Calculated properties

With HSE06 ΔSCF on r2SCAN geometries, we obtain for a Ga atom (neighbours O at 1.86, 1.88, 1.92, 2.01, 2.12 and 2.17 Å; nearest metal Ga at 2.93 Å; 3.55 Å from the defect) at interstitial H (charge +1; as a hydroxyl; nearest metals Ga at 2.4 Å, Ga at 2.5 Å, Zn at 2.5 Å, Ga at 2.6 Å and Ga at 3.4 Å) in amorphous Ga-Zn-O with Ga:Zn = 2:1 (remark: not checked against measurements; a learned potential made the glass; includes a lasting rearrangement of the glass; without the cell's charged background, about 0.2 eV higher per unit of positive charge) a core-electron binding energy shift ΔCEBE of Ga 2p from the Ga mean in the defect-free film of -0.54 eV.
With r2SCAN+rVV10, we obtain for the etch step CF4(g) → CF3 (on 1 Ge) + F (on 1 Ge) (CF4 breaking its C-F bond) on dimer-reconstructed clean (100) surface of germanium, p(2×2) with buckled dimers (1.28 nm² slab cell) (remark: not checked against measurements) an energy change for the same dissociation on going from isolated reactants to the most stable product identified (whose bonding need not match the equation) of -1.63 eV.
Calculations on migration of the titanium interstitial in cubic trinickel silicide in #221 with r²SCAN yield a Q<sub>Bader</sub>(Ti), lowest-energy state of 1.47 e, a magnetic moment of the titanium atom in the minimum-energy configuration of 0.02 μB, a relaxation volume Ω<sub>rel</sub> of the lowest-energy state of 24.7 Å^3, a d<sub>min</sub>(Ti-Ni) in the lowest-energy configuration of 2.48 Å and a d<sub>min</sub>(Ti-Si) in the lowest-energy configuration of 2.64 Å.
With LAK ΔSCF on r2SCAN geometries, we obtain for an O atom (neighbours Ga at 1.85 Å (which has 4 O), Zn at 1.88 Å (4 O), Ga at 1.92 Å (4 O)) in a-In–Ga–Zn–O with cation ratio In:Ga:Zn = 1:3:2 (no defects, quench #8) (remark: not checked against measurements; a learned potential made the glass) a core-electron binding energy shift ΔCEBE of O 1s from the O mean in the defect-free film of 0.36 eV.